Calculated properties

TiVNi intermetallic (space group Cmcm, orthorhombic), non-spin-polarized; r2SCAN meta-GGA; volume 13.5 Å³/atom